Computed values

According to DFT-r2SCAN, ScGaF6 (R-3) has a formation energy of -3.59 eV per atom.

According to MACE-MPA-0 (machine-learned potential), CaMg<sub>3</sub>H<sub>4</sub>As<sub>4</sub> (P2) has a formation energy of -0.36 eV per atom.

At the optB88-vdW level, YPd<sub>2</sub>CuGa<sub>2</sub> (P-3m1) shows a formation energy of -0.64 eV per atom.

According to MS2, CsRbTe (F-43m) has a formation energy of -1.08 eV per atom.

According to DFT-r2SCAN, Ba<sub>2</sub>Sb<sub>2</sub>S<sub>5</sub> (P2<sub>1</sub>/c) has a formation energy of -1.33 eV per atom.

At the SevenNet-l3i5 (machine-learned potential) level, Sc<sub>6</sub>Se<sub>3</sub>Te<sub>2</sub>O (C2/m) shows a formation energy of -1.62 eV per atom.

According to PET-OMat-S (machine-learned potential), V4Nb3 (I4/mmm) has a formation energy of 0.06 eV per atom.

At the DFT-HSE06 level, Ca<sub>3</sub>In<sub>6</sub>Bi<sub>2</sub>Sb (C2/m) shows a formation energy of -0.42 eV per atom.